According to DFT-r2SCAN, the barium zinc selenide Ba3ZnSe4 (R-3c, #167) (-0.8% uniaxial strain along [0001]) has a calculated direct gap E_g,dir of 2.254 eV. According to WC, Ba3Ga3Si2SbO14 (P321, #150) has a calculated direct gap E_g,dir of 3.652 eV. At the DFT-HSE06 level, the magnesium palladium oxide MgPd4O8 (R-3m, #166) (+3.6% shear strain between [11-20] and [1-100]) (remark: doubtful) shows a calculated direct gap E_g,dir of 1.361 eV. At the evGW0@r2SCAN level, Na2Pt4SeS5 (Cm, #8) shows a calculated direct gap E_g,dir of 1.992 eV.